DFT results

amorphous In-Ga oxide (In:Ga = 3:1), O atom (bonded to 4 In; 3.96 Å from the defect) at interstitial H (charge +1; as a hydroxyl; nearest metals In at 2.6 Å, In at 2.6 Å, In at 2.6 Å, In at 2.8 Å and In at 3.2 Å) / r²SCAN (remark: not checked against measurements; a learned potential made the glass; includes a lasting rearrangement of the glass; without the cell's charged background, about 0.2 eV higher per unit of positive charge; with the core hole its sign may differ) / O 1s XPS binding energy shift (initial-state approximation) referenced to the mean of all O sites in the defect-free film 0.23 eV / initial-state chemical shift of the O 1s XPS binding energy from the same atom's defect-free value -0.01 eV
bare Mo₂N(001) in its β phase, ordered monolayer of the thiol C18H38S (R-SH → RS* + ½ H2, R = octadecyl), surface density 3.69 molecules per nm², 2 in each cell / optB88-vdW on rev-vdW-DF2 geometries (remark: this kind of calculation missed its lab check; r2SCAN+rVV10's magnetism here may be an artefact; such changes were mostly too negative; noisy by about 0.05 eV) / Φ_coated − Φ_uncoated -0.94 eV
amorphous multicomponent oxide with In, Ga and Zn cations in a mole ratio of 1:4:1, 14 O atoms (those within 4 Å of the defect) at an O vacancy holding one H (charge +1; as H on metal; the missing O was bonded to 1 In, 1 Ga and 2 Zn; nearest metals Zn at 1.9 Å, Zn at 1.9 Å, In at 2.2 Å, Ga at 2.5 Å and Ga at 3.6 Å) / r²SCAN (remark: not checked against measurements; a learned potential made the glass; without the cell's charged background, about 0.2 eV higher per unit of positive charge) / mean initial-state O 1s core-level shift (CLS) in binding energy vs. the same atoms without the defect 0.15 eV
Co(Me-amd)2 adsorbed on Si-terminated CoSi2(111) precovered with 6.1 Co per nm², 1.49 nm² cell, Me-amd: N,N'-dimethylacetamidinate / optB88-vdW//rev-vdW-DF2 (remark: the same calculation in rev-vdW-DF2 missed its lab check on clean surfaces; it binds differently on the clean surface) / coverage-induced change in adsorption energy from the clean surface (positive if weaker) -0.05 eV
rutile SnO₂, N replacing O complexed with Zn replacing Sn, charge +2, C1 symmetry, local vibrational mode: the highest of 2 found about its light atoms / r²SCAN (remark: its lab check passed, but had no case like this) / wave number within the harmonic approximation 1037 cm⁻¹ / harmonic frequency ω with nitrogen-15 substituted for the defect's nitrogen-14 atom 1018 cm⁻¹ / harmonic LVM frequency with one ¹⁶O located 1.36 Å from the defect N replaced by ¹⁸O 1020 cm⁻¹
clean Cu(111), P atom (bonded to 3 O and C) of intact adsorbed BuPO3H2, at a coverage of 0.67/nm² / RPBE ΔSCF on r2SCAN+rVV10 geometries (remark: not checked against measurements) / core-level P 2p3/2 binding-energy shift (relative to P bonded to 3 O and C in gaseous BuPO3H2, after adding the adsorbate-free surface's work function) -0.67 eV
reaction Ni(CH2CHCH2)Cp(g) → Ni(s) + CpH(g) + 1/2 CH2CHCHCH2(g) + 1/2 C2H2(g) / RPBE//rev-vdW-DF2 (remark: this method missed its lab check, putting depositions too far uphill) / electronic energy of reaction 0.67 eV / reaction Gibbs energy at 200 °C with all gaseous species at partial pressures of 1 bar -0.16 eV / reaction Gibbs energy at 300 °C with all gaseous species at partial pressures of 1 bar -0.32 eV / reaction Gibbs energy at 400 °C with all gaseous species at partial pressures of 1 bar -0.48 eV
corundum (Al₂O₃), Mg replacing Al complexed with an interstitial H atom, total magnetic moment 1 μB for q = -1 and 0 μB for q = -2, metastable configuration at q = -1 / HSE06 + one-dimensional multiphonon theory (remark: one charge is never the lowest (negative U); the pair isn't bound at some charges; from an extrapolated curve; other routes probably dominate; depends on where the coupling is taken; such values missed their lab check badly, and real capture can be far faster) / direct MPE hole capture cross section at 300 K (initial charge -2) 2.9e-22 cm² / direct MPE hole capture cross section at 150 K (initial charge -2) 1.3e-22 cm² / direct MPE hole capture cross section at 450 K (initial charge -2) 1.6e-21 cm² / direct multiphonon hole capture coefficient at 300 K for the defect in charge state -2 2.3e-15 cm³/s / Ea(σp) near 300 K, q = -2 before capture 0.08 eV
VN (space group P6̄m2), vacancy-assisted Au migration, on the V sublattice, in a pair with one V vacancy / PBEsol on r2SCAN geometries (remark: the same calculation in r2SCAN missed its lab check; a structure wasn't relaxed in its final electronic state) / diffusion activation energy at constant vacancy concentration 2.48 eV
*HCOOH → *COOH + *H on CH₂CHCH₂*-precovered Mo(321), 2.7 CH₂CHCH₂* nm⁻², lateral cell area: 1.11 nm² / RPBE//rev-vdW-DF2 (remark: the barrier may be too high, as the path starts above the reactants' lowest state) / energy barrier for the surface reaction from the adsorbed initial state 0.49 eV / reverse barrier referenced to the products adsorbed separately 1.14 eV / transition-state destabilization relative to the clean surface, both energies referenced to the gas (positive = less stable) 0.71 eV
amorphous gallium zinc oxide with an atomic Ga:Zn ratio of 2:1, O atom (bonded to 2 Ga and 2 Zn at 1.85 to 2.24 Å), undefected host, quenched structure no. 5 / r2SCAN with semicore states (remark: such values missed their lab check; a learned potential made the glass) / NQCC C_Q for ¹⁷O 2.70 MHz
elementary step Al(dmap)I2* → AlI₂* + dmap* on Ni₂Al₃(101̄1) (Al termination), dmap: 1-dimethylamino-2-propoxide / harmonic transition-state theory on rev-vdW-DF2 (remark: this method missed its lab check on barriers; the barrier may be far too high, as the path may not begin at the reactant's lowest pose; DFT didn't follow the whole path; further bonds break past the saddle) / log10(k1/s⁻¹), forward step, T = 200 °C 5.9 / log10(k1/s⁻¹), forward step, T = 300 °C 7.2 / log10(k1/s⁻¹), forward step, T = 400 °C 8.1 / log10(k_rev/s⁻¹) at 300 °C, per site at unit coverages 4.2 / log10 of the reactive sticking probability at 300 °C 0.0